Computed values

Calculations on the mean line of the regular Si atoms inside the amorphous SiO2 in a stack of SiO2/Si0.75Ge0.25(001) stack with the Si0.75Ge0.25 coherently strained to silicon with HSE06 ΔSCF (remark: one small model of the interface; the alloy is an ordered stand-in; the frozen core made Si's shifts 12% too large in test molecules; includes this model's interface dipole) yield a ΔBE(Si 2p) vs. the Si0.75Ge0.25 interior mean of 4.19 eV.
Calculations on AlMe3 adsorbed on AlN(10-10), with one NH2 on each top Al and one H on each top N (coverage 1.08 × 10¹⁴ cm⁻², molecular state) with r2SCAN+rVV10 yield a shortest adsorbate–surface Al–N distance of 2.04 Å and a maximum change in Al–C bond length upon adsorption of 0.043 Å.
With DD-RSH-CAM, we obtain for a Sn substitutional on As in zincblende InAs (remark: spin-orbit coupling matters here, and is left out; this method missed its lab check) a (+/0) level relative to the valence band maximum of 0.15 eV and a (+/0) level's depth below the conduction band minimum of 0.38 eV.
With ωB97M-V//ωB97X-D3(BJ), we obtain for gaseous InClBr (name: bromochloroindium) (remark: not checked against measurements) a vertical ionization energy of 8.91 eV, an adiabatic ionization energy of 7.94 eV, a vertical EA of 2.70 eV, an adiabatic electron affinity EA_ad of 3.31 eV and a vertical photodetachment energy of the anion of 3.71 eV.
Calculations on the reaction N2H4* + F* → NH2NH* + HF* on Mo(110) with r2SCAN+rVV10//rev-vdW-DF2 (remark: not checked against measurements) yield an energy of reaction with all species adsorbed separately of 0.54 eV.
With PBEsol + Boltzmann transport with a constant relaxation time, we obtain for hexagonal WC (DFT-r2SCAN optimised crystal structure) (remark: the same calculation in r2SCAN missed its lab check on Hall coefficients for a constant mean free path) an ordinary RH at 295 K (H ∥ a, low-field limit, negative if electron-like) of 11.3 ×10⁻¹⁰ m³/C, a low-field ordinary RH (295 K, H ∥ c) of 13.7 ×10⁻¹⁰ m³/C and an ordinary RH at 295 K (low-field limit, directional average, negative if electron-like) of 12.1 ×10⁻¹⁰ m³/C.
With rev-vdW-DF2, we obtain for CO adsorbed on the bare (0001) facet of Ti (coverage 0.84 × 10¹⁴ cm⁻², molecular state) (remark: the program warned about an electronic state) a shortest adsorbate–surface C–Ti distance of 1.96 Å.
Calculations on interstitial Hf in diamond cubic Si in Fd-3m (charge +2, spin 1, about C3v symmetry, nucleus: Hf with 10 Si at 2.52 to 2.85 Å, part of the defect and with the most spin) with hybrid DFT (HSE06) (remark: hardly checked against measurements for such a metal; the ground state is unsure; the orbital term is left out, and may be large; the isotropic part lacks core polarization) yield a ¹⁷⁷Hf Fermi contact hyperfine interaction of -3.78 MHz and a ¹⁷⁷Hf anisotropic hyperfine parameter b (A∥ = a + 2b) of -2.17 MHz.
With r2SCAN+rVV10, we obtain for polar Pca2₁ HfO2 containing Al on 6.25% of cation sites together with compensating O-site vacancies on 1.56% of O sites (εxx = εyy = +3% referred to the polar phase's (001) plane, this phase's own lowest-energy orientation, one SQS realization, Hf30Al2O63) an effective coordination of Al atoms of 5.1, an average bond distance of Al to its bonded neighbors of 1.912 Å, an effective coordination of Hf atoms of 6.3, an average bond distance of Hf to its bonded neighbors of 2.124 Å, an effective coordination of O atoms of 3.1 and an average bond distance of O to its bonded neighbors of 2.109 Å.
Calculations on MgHg in Pm-3m (r2SCAN structure) with LAK + Boltzmann transport with a constant relaxation time (remark: the same calculation in r2SCAN missed its lab check on Hall coefficients for a constant mean free path; the mean Hall coefficient's sign depends on the scattering that is assumed) yield an ordinary Hall effect (OHE) coefficient at 295 K (weak field, negative for electrons) of -0.014 ×10⁻¹⁰ m³/C.
Calculations on SiFI* → SiI* + F* on the Si-terminated Mo3Si(110) surface with RPBE//rev-vdW-DF2 (remark: a lower path, on which other bonds change too, may exist; the barrier may be too low, as DFT didn't follow the whole path) yield a reaction barrier measured from the adsorbed reactant of 1.09 eV.
Calculations on a P substitutional on Sc in cubic Sc2O3 in Ia-3 (Wyckoff 8a site, 6-fold coordinated by O, mean neighbour distance 2.12 Å) with hybrid DFT (HSE06) (remark: a further charge may be stable) yield a maximum stable charge state, q_max of 2 e and a lowest stable charge state q of 0.00 e.
With optB88-vdW//rev-vdW-DF2, we obtain for SiI2 adsorbed on Co/Si-terminated CoSi(100) precovered with 7.7 O per nm² (1.17 nm² cell) (remark: the same calculation in rev-vdW-DF2 missed its lab check on clean surfaces; the surface itself rearranges; the layer rearranges into a higher form than its reference, and a lower one may exist; an adsorbed state may be short-lived; the layer has a lower arrangement that the search missed) a shift in adsorption energy vs. the clean surface (positive if weaker) of 0.30 eV.
With B3LYP-D4/C-PCM with no outer waters, we obtain for [In(C6H5O7)(OH)(H2O)2]⁻(aq) (distorted octahedral, singlet, ligand bound by 1 alcohol OH and 2 carboxyl O, protonated at coordinated alcohol O; ligand, in any protonation state: citrate) a length of the O–H bond to the most positive H atom of 0.973 Å, a zero-point energy of 468.8 kJ mol⁻¹ and a ligancy of In of 6.
Calculations on a C atom (bonded to 2 H, C and S) of intact adsorbed EtSH on bare NiAl(110) (coverage 1.08 per nm²) with r2SCAN ΔSCF on r2SCAN+rVV10 geometries (remark: not checked against measurements) yield a core-level C 1s binding-energy shift (relative to C bonded to 2 H, C and S in gaseous EtSH, after adding the adsorbate-free surface's work function) of -1.36 eV, an initial-state part of the C 1s shift (relative to C bonded to 2 H, C and S in gaseous EtSH, after adding the adsorbate-free surface's work function) of 1.22 eV and a final-state (screening) part of the C 1s shift (relative to C bonded to 2 H, C and S in gaseous EtSH, after adding the adsorbate-free surface's work function) of -2.58 eV.
With rev-vdW-DF2//r2SCAN+rVV10, we obtain for the removal of one surface atom as GaF3(g) on restructured amorphous InGaZnO4 bearing OH groups, of which 6.9 per nm² have been replaced with fluorine (surface area of 1.16 nm² per cell) (remark: not checked against measurements; an upper bound; one patch of a glass that a learned potential made) a removal energy at the easiest site found, with any ligands taken from the surface of 5.33 eV.
With HSE06 on r2SCAN geometries, we obtain for the 18 In atoms in amorphous In-Zn mixed oxide with a molar In-to-Zn ratio of 1:3 (defect-free, melt-quenched sample 1) (remark: such values missed their lab check, which had only other elements; a learned potential made the glass) an absolute indium-115 quadrupolar coupling C_Q averaged over all indium atoms of 210 MHz, an average absolute ¹¹⁵In NQCC (C_Q) across the 8 sites bonded to 5 O atoms of 226 MHz and an average absolute ¹¹⁵In NQCC (C_Q) across the 9 sites bonded to 6 O atoms of 203 MHz.
With HSE06 ΔSCF on r2SCAN geometries, we obtain for an O atom (of a hydroxyl; neighbours Ga at 1.82 Å (which has 4 O), Ga at 1.97 Å (6 O); H at 0.979 Å; 0.98 Å from the defect) at interstitial H (charge +1; as a hydroxyl; nearest metals Ga at 2.3 Å, Ga at 2.4 Å, Ga at 2.5 Å, Ga at 2.5 Å and Ga at 3.1 Å) in amorphous Ga-Zn mixed oxide with a molar Ga-to-Zn ratio of 5:1 (remark: a learned potential made the glass; without the cell's charged background, about 0.2 eV higher per unit of positive charge) an O 1s core-level binding energy shift relative to the O average in the defect-free film of 1.20 eV.
With PBE0-D3(BJ) on r2SCAN+rVV10 geometries, we obtain for the reaction Si-Si + HF → Si-F + H-Si of one molecule with one Si-Si bond in amorphous Si40O70 (SiOₓ, x = 1.75) (for one 2.32 Å bond taken as typical, between an attacked Si with 3 O and 1 Si nearest neighbours and a leaving Si with 3 O and 1 Si at 104°, 114° and 115° to the bond) (remark: barely checked against measurements; the glass is a bond-switching model; other bonds change too; probably about 0.2 eV too low, to judge by coupled cluster on molecules) a barrier height ΔE‡ relative to the infinitely separated molecule and glass of 1.47 eV and an E_act with respect to the molecule's most favorable state next to the bond of 1.92 eV.
With DFT (r2SCAN), we obtain for the Cl interstitial in wurtzite BeO in P6_3mc (remark: the guest may have taken a host atom's site) a chlorine Bader net charge at a total defect charge of +1 of -0.90 e and a chlorine Bader net charge at a total defect charge of -1 of -0.93 e.
Calculations on gaseous SnH2Me2 (name: dihydridodimethyltin) with ωB97M-V without VV10//ωB97X-D3(BJ) (remark: not checked against measurements) yield an isotropic static electronic polarizability of 10.2 Å3.
With transition-state theory on rev-vdW-DF2//r2SCAN+rVV10, we obtain for the reaction O-H* + MoO2Cl2 → O-MoO2Cl* + HCl at a full inhibitor layer of (3-aminopropyl)triethoxysilane (bound by APTES + H* → SiC7H18NO2* + C2H6O; 1.4 per nm²), less one molecule per cell, on amorphous SiO2 with 4.1 OH per nm² (1.45 nm² cell, gas at 10 Pa) (remark: not checked against measurements; one patch of a glass that a learned potential made; the slab has a lower form; with estimated vibrations) a lg(r_net / s⁻¹) per site, competing pathways excluded, T = 250 °C of -3.4, a lg(r_net / s⁻¹) per site, competing pathways excluded, T = 400 °C of -2.8 and a lg(r_net / s⁻¹) per site, competing pathways excluded, T = 550 °C of -2.4.
With PBE0-D3(BJ)//ωB97X-D3(BJ), we obtain for the reaction InCl(OH)(g) + e⁻ → InCl(g) + OH⁻(g) (remark: not checked against measurements) a thermochemical threshold at 0 K of 0.02 eV.
With DFT (r2SCAN), we obtain for substitutional Zr on the Ti site at a stacking fault on the (001) plane in TiSi2 in Fddd (1/4[110] shift, indexed in the cell with c > a > b) (remark: not checked against measurements) a ΔE_seg (site adjacent to the fault plane, nearest position, negative = segregation favored) of -0.050 eV and a ΔE_seg (most favorable site near the fault, negative = segregation favored) of -0.071 eV.